Computed values

| formula | case | theory | remark | result |
|---|---|---|---|---|
| gas-phase addition Nb((CH3)3CN)(N(CH3)2)3 + HCl → Nb((CH3)3CNH)(N(CH3)2)3Cl | - | ωB97X-D3(BJ) | - | singlet TS entropy relative to isolated reactants (T = 298 K, p = 1 bar) -141.4 J/(mol K); ΔZPE‡ (singlet, relative to separated reactants) 0.2 kJ mol⁻¹ |
| gas-phase protolysis Pt(MeCp)(CH3)3 + CH3OH → Pt(CH3O)(MeCp)(CH3)2 + CH4 | - | ωB97X-D3(BJ) | - | singlet TS entropy relative to isolated reactants (T = 298 K, p = 1 bar) -175.3 J/(mol K); ΔZPE‡ (singlet, relative to separated reactants) -8.6 kJ mol⁻¹ |
| the gas-phase addition WO2Cl2 + CH4 → W(CH3O)(OH)Cl2 | - | ωB97X-D3(BJ) | - | singlet TS entropy relative to isolated reactants (T = 298 K, p = 1 bar) -128.2 J/(mol K); ΔZPE‡ (singlet, relative to separated reactants) 1.4 kJ mol⁻¹ |
| gas-phase protolysis Ir(MeCp)(cod) + HCOOH → Ir(HCOO)(cod) + MeCpH | MeCpH: 1-methylcyclopentadiene, cod: 1,5-cyclooctadiene | ωB97X-D3(BJ) | - | singlet TS entropy relative to isolated reactants (T = 298 K, p = 1 bar) -175.0 J/(mol K); ΔZPE‡ (singlet, relative to separated reactants) -10.9 kJ mol⁻¹ |
| gas-phase reaction CoCp(CO) + Si(OH)2(OSiH3)2 → CoH(OSi(OH)(OSiH3)2)Cp(CO) | second reactant: a molecular model of a geminal silanol; surface modeled: silica | ωB97X-D3(BJ) | - | Δ‡S at 298 K and 1 bar (triplet path, vs. separated reactants) -197.4 J/(mol K); zero-point energy contribution to the activation enthalpy relative to the separated reactants on the triplet pathway -9.4 kJ mol⁻¹ |
| the gas-phase silylation YCl3 + Si2H6 → Y(SiH3)Cl2 + SiH3Cl | - | ωB97X-D3(BJ) | - | singlet TS entropy relative to isolated reactants (T = 298 K, p = 1 bar) -155.1 J/(mol K); ΔZPE‡ (singlet, relative to separated reactants) 3.2 kJ mol⁻¹ |
| metathesis reaction SiBr4 + Al(CH3)3 → SiBr3CH3 + Al(CH3)2Br in the gas phase | - | ωB97X-D3(BJ) | - | singlet TS entropy relative to isolated reactants (T = 298 K, p = 1 bar) -181.3 J/(mol K); ΔZPE‡ (singlet, relative to separated reactants) 8.3 kJ mol⁻¹ |
| the gas-phase abstraction Cu(acac)2 + CH3 → Cu(CH3C(O)CHC(CH2)O)(acac) + CH4 | acac: acetylacetonate | ωB97X-D3(BJ) | - | Δ‡S at 298 K and 1 bar (triplet path, vs. separated reactants) -120.7 J/(mol K); zero-point energy contribution to the activation enthalpy relative to the separated reactants on the triplet pathway -2.4 kJ mol⁻¹ |
| gas-phase abstraction MoO2(acac)2 + H → MoO2(CH3C(O)CHC(CH2)O)(acac) + H2 | acac: acetylacetonate | ωB97X-D3(BJ) | - | ΔS‡ (298 K, 1 bar, doublet path, vs. separated reactants) -98.3 J/(mol K); ZPE correction to the doublet barrier height measured from the isolated reactants -6.1 kJ mol⁻¹ |
| gas-phase oxidative addition Ir(EtCp) + NH3 → IrH(EtCp)(NH2) | - | ωB97X-D3(BJ) | - | singlet TS entropy relative to isolated reactants (T = 298 K, p = 1 bar) -170.9 J/(mol K); ΔZPE‡ (singlet, relative to separated reactants) -0.8 kJ mol⁻¹ |
| gas-phase reaction Si(CH3)3(N(CH3)2) + cyclo[OSiH2OSiH2] → Si(CH3)3(OSiH2OSiH2N(CH3)2) | second reactant: a molecular model of a siloxane ring of two Si; surface modeled: silica | ωB97X-D3(BJ) | - | singlet TS entropy relative to isolated reactants (T = 298 K, p = 1 bar) -205.2 J/(mol K); ΔZPE‡ (singlet, relative to separated reactants) 12.0 kJ mol⁻¹ |
| gas-phase ligand-exchange reaction Al(CH3)2Cl + SiH3N(CH3)2 → Al(N(CH3)2)(CH3)Cl + SiH3CH3 | - | ωB97X-D3(BJ) | - | singlet TS entropy relative to isolated reactants (T = 298 K, p = 1 bar) -219.4 J/(mol K); ΔZPE‡ (singlet, relative to separated reactants) 12.6 kJ mol⁻¹ |
| metathesis reaction SiBr4 + Zn(C2H5)2 → SiBr3CH2CH3 + Zn(C2H5)Br in the gas phase | - | ωB97X-D3(BJ) | - | singlet TS entropy relative to isolated reactants (T = 298 K, p = 1 bar) -183.7 J/(mol K); ΔZPE‡ (singlet, relative to separated reactants) 2.9 kJ mol⁻¹ |
| gas-phase reaction SiCl(CH3)3 + Si(NH2)3 → Si(CH3)3 + SiCl(NH2)3 | second reactant: a molecular model of a K centre, which is a threefold Si with an unpaired electron; surface modeled: silicon nitride | ωB97X-D3(BJ) | - | ΔS‡ (298 K, 1 bar, doublet path, vs. separated reactants) -181.0 J/(mol K); ZPE correction to the doublet barrier height measured from the isolated reactants 7.4 kJ mol⁻¹ |
| gas-phase ligand exchange Ru(CH3)Cp(CO)2 + BH3 → RuHCp(CO)2 + BH2CH3 | - | ωB97X-D3(BJ) | - | singlet TS entropy relative to isolated reactants (T = 298 K, p = 1 bar) -148.2 J/(mol K); ΔZPE‡ (singlet, relative to separated reactants) 10.3 kJ mol⁻¹ |
| the gas-phase reaction SiCl3(CH2CH2CH3) + cyclo[NHSiH2NHSiH2] → SiCl2(CH2CH2CH3)(NHSiH2NHSiH2Cl) | second reactant: a molecular model of a silazane ring of two Si; surface modeled: silicon nitride | ωB97X-D3(BJ) | a structure keeps a stray imaginary mode | singlet TS entropy relative to isolated reactants (T = 298 K, p = 1 bar) -197.0 J/(mol K); ΔZPE‡ (singlet, relative to separated reactants) 9.7 kJ mol⁻¹ |
| gas-phase reaction SiCl(CH3)3 + cyclo[OSiH2OSiH2] → Si(CH3)3(OSiH2OSiH2Cl) | second reactant: a molecular model of a siloxane ring of two Si; surface modeled: silica | ωB97X-D3(BJ) | - | singlet TS entropy relative to isolated reactants (T = 298 K, p = 1 bar) -167.6 J/(mol K); ΔZPE‡ (singlet, relative to separated reactants) 5.1 kJ mol⁻¹ |
| gas-phase abstraction pathway from AlH(CH3)2 + OH to Al(CH3)2 + H2O | - | ωB97X-D3(BJ) | - | ΔS‡ (298 K, 1 bar, doublet path, vs. separated reactants) -141.2 J/(mol K); ZPE correction to the doublet barrier height measured from the isolated reactants 9.7 kJ mol⁻¹ |
| the gas-phase reaction HfCpCl3 + Si(OH)(OSiH3)3 → Hf(OSi(OSiH3)3)Cl3 + CpH | second reactant: a molecular model of a lone silanol; surface modeled: silica | ωB97X-D3(BJ) | another of the model's groups binds in the highest saddle, which may lie too low | singlet TS entropy relative to isolated reactants (T = 298 K, p = 1 bar) -250.9 J/(mol K); ΔZPE‡ (singlet, relative to separated reactants) -7.7 kJ mol⁻¹ |
| metathesis reaction Nb(CH3)3Cl2 + Si2H6 → NbH(CH3)2Cl2 + CH3SiH2SiH3 in the gas phase | - | ωB97X-D3(BJ) | - | singlet TS entropy relative to isolated reactants (T = 298 K, p = 1 bar) -195.4 J/(mol K); ΔZPE‡ (singlet, relative to separated reactants) 18.1 kJ mol⁻¹ |
| the gas-phase addition Nb((CH3)3CN)(N(CH3)2)3 + H2 → NbH((CH3)3CNH)(N(CH3)2)3 | - | ωB97X-D3(BJ) | - | singlet TS entropy relative to isolated reactants (T = 298 K, p = 1 bar) -108.9 J/(mol K); ΔZPE‡ (singlet, relative to separated reactants) 8.4 kJ mol⁻¹ |
| the gas-phase silylation MoO2(acac)2 + SiH4 → MoO2(SiH3)(acac) + Hacac | Hacac: acetylacetone (enol), acac: acetylacetonate | ωB97X-D3(BJ) (ωB97X-V for some structures) | - | singlet TS entropy relative to isolated reactants (T = 298 K, p = 1 bar) -139.2 J/(mol K); ΔZPE‡ (singlet, relative to separated reactants) -2.1 kJ mol⁻¹ |
| gas-phase reaction Ru(C2H5)Cp(CO)2 + cyclo[NHSiH2NHSiH2] → Ru(NHSiH2NHSiH2CH2CH3)Cp(CO)2 | second reactant: a molecular model of a silazane ring of two Si; surface modeled: silicon nitride | ωB97X-D3(BJ) | a structure keeps a stray imaginary mode | singlet TS entropy relative to isolated reactants (T = 298 K, p = 1 bar) -192.1 J/(mol K); ΔZPE‡ (singlet, relative to separated reactants) 1.8 kJ mol⁻¹ |
| the gas-phase reaction CoCp(CO) + SiF(OH)(OSiH3)2 → CoH(OSiF(OSiH3)2)Cp(CO) | second reactant: a molecular model of a silanol beside a fluoride; surface modeled: silica | ωB97X-D3(BJ) | - | singlet TS entropy relative to isolated reactants (T = 298 K, p = 1 bar) -234.0 J/(mol K); ΔZPE‡ (singlet, relative to separated reactants) -1.0 kJ mol⁻¹ |
| the gas-phase reaction Hf(MeCp)2(CH3)2 + SiH3OH → Hf(OSiH3)(MeCp)(CH3)2 + MeCpH | second reactant: a molecular model of a lone silanol, in its smallest model; surface modeled: silica; MeCpH: 1-methylcyclopentadiene | ωB97X-D3(BJ) | - | singlet TS entropy relative to isolated reactants (T = 298 K, p = 1 bar) -171.0 J/(mol K); ΔZPE‡ (singlet, relative to separated reactants) -10.8 kJ mol⁻¹ |
| the gas-phase reaction MoO2Br2 + Si(NH2)(OSiH3)3 → MoO2(NH2)Br + SiBr(OSiH3)3 | second reactant: a molecular model of an amino group on oxide; surface modeled: silicon oxynitride | ωB97X-D3(BJ) | another of the model's groups binds in the highest saddle, which may lie too low | singlet TS entropy relative to isolated reactants (T = 298 K, p = 1 bar) -256.2 J/(mol K); ΔZPE‡ (singlet, relative to separated reactants) 12.9 kJ mol⁻¹ |
| gas-phase protolysis Ni(CH2CHCH2)Cp + HI → Ni(CH2CHCH2)I + CpH | - | ωB97X-D3(BJ) | - | singlet TS entropy relative to isolated reactants (T = 298 K, p = 1 bar) -150.5 J/(mol K); ΔZPE‡ (singlet, relative to separated reactants) 1.5 kJ mol⁻¹ |
| gas-phase protolytic ligand exchange between TiBr4 and (CH3)3CNH2 forming Ti((CH3)3CNH)Br3 and HBr | - | ωB97X-D3(BJ) | - | singlet TS entropy relative to isolated reactants (T = 298 K, p = 1 bar) -163.6 J/(mol K); ΔZPE‡ (singlet, relative to separated reactants) -13.2 kJ mol⁻¹ |
| metathesis reaction MoOCl4 + Si2H6 → MoH(O)Cl3 + SiH3SiH2Cl in the gas phase | - | ωB97X-D3(BJ) | - | singlet TS entropy relative to isolated reactants (T = 298 K, p = 1 bar) -160.3 J/(mol K); ΔZPE‡ (singlet, relative to separated reactants) 6.2 kJ mol⁻¹ |
| the gas-phase ligand exchange SiBr4 + SiH3N(CH3)2 → SiBr3N(CH3)2 + SiH3Br | - | ωB97X-D3(BJ) | - | singlet TS entropy relative to isolated reactants (T = 298 K, p = 1 bar) -199.0 J/(mol K); ΔZPE‡ (singlet, relative to separated reactants) 10.3 kJ mol⁻¹ |
| the gas-phase addition VOCl3 + N2H4 → V(NH2NH)(OH)Cl3 | - | ωB97X-D3(BJ) | - | singlet TS entropy relative to isolated reactants (T = 298 K, p = 1 bar) -178.8 J/(mol K); ΔZPE‡ (singlet, relative to separated reactants) -4.8 kJ mol⁻¹ |
| gas-phase conversion of Zn(C2H5)2 to Zn(SiCl3)(C2H5) via silylation by SiHCl3 with release of C2H6 | - | ωB97X-D3(BJ) | - | singlet TS entropy relative to isolated reactants (T = 298 K, p = 1 bar) -163.4 J/(mol K); ΔZPE‡ (singlet, relative to separated reactants) -5.9 kJ mol⁻¹ |